compound, space group, case, functional, result
Ag1 Pd2 Sc2, No. 127, "neutral B interstitial, 30-atom cell", optB88-vdW, density of states within about 0.4 eV of the Fermi level 0.630 states/eV per atom
Au1 Cu4 Pd5, No. 38, -, hybrid DFT (HSE06), energy of formation -0.2 eV/atom